Computed values

compound	space group	case	functional	remark	result	expt.
MnFe2Co	P4mm	-	MACE-MPA-0 (machine-learned potential)	-	bulk elastic modulus 158 GPa	-
Al3BAs4	R3m	-	GLLB-SC	-	calculated max. energy gap near EF 0.731 eV; calculated HOMO-LUMO energy gap ΔEHL 0.731 eV	-
rock-salt TiN	Fm-3m	(110) surface, 10.4 Å film	PW91	-	work function 2.8 eV	TiN (Fm-3m): work function = 4.5 eV (approximate value)
PtPd3Ge4	Pm	neutral Ge_{Pt}, 32-atom cell, from the pure elements	r²SCAN	doubtful: it includes the strain energy of another functional's geometry	formation energy E_f 2.6 eV	-